Simulation summary

BaAu₂SbSe₄ (I222, #23)
functional: r2SCAN+rVV10
number of 5p electrons per barium atom in filled states: 6.0
DOS-weighted average of E − E_F over occupied Ba 5p states: -13.59 eV
number of 5d electrons per gold atom in filled states: 9.6
DOS-weighted average of E − E_F over occupied Au 5d states: -3.67 eV
number of 5s electrons per antimony atom in filled states: 1.8
DOS-weighted average of E − E_F over occupied Sb 5s states: -9.67 eV

Ti₂N (R3̄m, #166)
functional: r2SCAN meta-GGA
number of 3d electrons per titanium atom in filled states: 2.7
DOS-weighted average of E − E_F over occupied Ti 3d states: -2.19 eV
number of 2p electrons per nitrogen atom in filled states: 4.1
DOS-weighted average of E − E_F over occupied N 2p states: -5.58 eV